| crystal | space group | system | theory | remark | result |
|---|---|---|---|---|---|
| Ti2OF5 | Imm2 | - | r2SCAN | - | net magnetic moment μ 0.12 μ_B/atom |
| MnAu5Ag2 | I4/mmm | - | HSE06 | - | calculated band gap 0.00 eV |
| VTaGe | I4/mmm | - | MACE-MPA-0 (machine-learned potential) | without LO-TO splitting | highest phonon wavenumber at q = 0 (without LO–TO splitting) 265 cm⁻¹ |
| ordered Hf0.5Ti0.5S1.5Se0.5 | Pm | (100) plane strained biaxially by +1% | r2SCAN+D3(BJ) | - | average volume per atom 21.7 Å^3/atom |
| Sc4SnSe3 | Cmmm | (010) plane strained biaxially by -2.25%, remaining dimensions unchanged | r2SCAN | - | calculated band gap 0.00 eV |
| CaInSn | P63/mmc | - | PBEsol+D3(BJ)+SOC | doubtful | density of states within about 0.2 eV of the Fermi energy 0.365 states/eV per atom |
| FeIr3 | Pm-3m | - | r2SCAN+SOC | - | net magnetic moment μ 0.94 μ_B/atom |
| Bi4Te3 | R-3m | - | r2SCAN+D4 | doubtful: it includes the strain energy of another functional's geometry | heat of formation -0.20 eV/atom |